Simulation summary

With PBEsol ΔSCF on r2SCAN+rVV10 geometries, we obtain for a Hf atom (in C6H18HfN3; bonded to 3 N, and to 2 O of the surface) of reacted Hf(NMe2)4 (split into C6H18HfN3 (on Hf and O) and C2H7N (with H from the slab, with no bond to the surface)) on HfO$_2$(-111) (monoclinic, hydroxylated, 2.3 terminal OH nm⁻² + 2.3 bridging OH nm⁻²) (adsorbed at a surface density of 0.76 × 10¹⁴ per cm²) (remark: its lab check passed, but had no case like this; its calibration, in a metal, may not carry over; other products may be lower; less sure for a transition metal in a compound) a Hf 4f7/2 binding energy (referenced to the vacuum level of the adsorbate-free surface, calibrated to one measured line) of 20.28 eV.